Calculated properties

| formula | symmetry | system | functional | remark | ΔE_f [eV] |
|---|---|---|---|---|---|
| ordered Hg₀.₄Zn₀.₆Te | Cm | neutral antisite mercury on the tellurium sublattice (Hg_Te) (site 3 of 5), 30-atom simulation cell, with respect to the elemental phases | hybrid DFT (HSE06) | doubtful: it includes the strain energy of another functional's geometry | 3.45 |
| In₆Ga₂As₇Sb | Cm | neutral antisite arsenic on the gallium sublattice (As_Ga) (site 2 of 2), 48-atom simulation cell, with respect to the elemental phases | DFT (r2SCAN) | - | 1.81 |
| NiZrF6 | R-3 | neutral Ni vacancy, 32-atom cell, from the pure elements | DFT (r2SCAN) | doubtful: two programs disagree under PBEsol | 7.96 |
| BaO2F | R3m | neutral F interstitial, 32-atom cell, from the pure elements | DFT (r2SCAN) | - | -2.12 |
| HfZrC2 | P-3m1 | neutral C vacancy (next to 6 Zr), 36-atom cell, from the pure elements | hybrid DFT (HSE06) | doubtful: it includes the strain energy of another functional's geometry | 0.67 |
| TiPtTe₄ | P3̄m1 | neutral vacant titanium site (Va_Ti), 24-atom simulation cell, with respect to the elemental phases | mBEEF | doubtful: it includes the strain energy of another functional's geometry | 3.33 |
| Sn₄Ge₄SSe₇ | Pm | neutral antisite sulfur on the selenium sublattice (S_Se) (site 5 of 5), 32-atom simulation cell, with respect to the elemental phases | rVV10 | - | -0.26 |
| MgLa₂Pt₃Sn₄ | P4̄m2 | neutral vacant platinum site (Va_Pt) (4-fold site), 30-atom simulation cell, with respect to the elemental phases | SevenNet-0 (machine-learned potential) | - | 1.88 |
| Pb4SnSeTe4 | I4mm | neutral Pb vacancy (site 4 of 4), 30-atom cell, from the pure elements | PET-MAD-S 1.6 (machine-learned potential) | - | 1.20 |
| Hf₂Ta₃NbC₆ | P1̄ | neutral carbon self-interstitial (Cᵢ), 24-atom simulation cell, with respect to the elemental phases | MS-B86bl | doubtful: it includes the strain energy of another functional's geometry | 5.24 |
| Zr₃TaN₄ | R3̄m | neutral antisite zirconium on the tantalum sublattice (Zr_Ta), 32-atom simulation cell, with respect to the elemental phases | DFT (r2SCAN) | - | -1.81 |
| HgZn₂SSe₂ | Pm | neutral vacant zinc site (Va_Zn) (site 1 of 4), 24-atom simulation cell, with respect to the elemental phases | DFT (r2SCAN) | - | 3.45 |
| Nb₂F₅ | Im3̄m | neutral vacant fluorine site (Va_F) (site 2 of 2), 42-atom simulation cell, Nb-rich chemical potentials | PET-MAD-S 1.6 (machine-learned potential) | - | 1.85 |
| ordered CdSe₀.₅Te₀.₅ | Pmm2 | neutral vacant tellurium site (Va_Te) (site 1 of 3), 24-atom simulation cell, with respect to the elemental phases | hybrid DFT (HSE06) | doubtful: it includes the strain energy of another functional's geometry | 2.84 |
| In3GaSe4 | P1 | neutral Ga vacancy (site 1 of 2), 32-atom cell, from the pure elements | PET-OMat-S+D3(BJ) (machine-learned potential) | - | 2.15 |
| BaPtCu | P6̄m2 | neutral vacant copper site (Va_Cu), 24-atom simulation cell, with respect to the elemental phases | PET-OMAD-S (machine-learned potential) | - | 0.57 |